Computed values

We ran transition-state theory on rev-vdW-DF2//r2SCAN+rVV10 (no better than guessing on published processes) on the initial uptake of tetrakis(dimethylamido)hafnium after the inhibitor HCOOH (100 Pa; a full layer wherever it stays) on bare W(110) versus amorphous Si3N4 with 4.3 NH2 and 4.3 NH per nm² (under 10 Pa of precursor) (remark: this method missed its lab check on sticking probabilities; first steps on ideal surfaces, not a film's selectivity; one patch of a glass that a learned potential made; the slab has a lower form; this approach missed its lab check on selectivity; uptake on Si3N4 is rough; uptake on W(110) may be too high) and found that its log10 of the W(110)/Si3N4 uptake rate ratio at 150 °C is -6.3.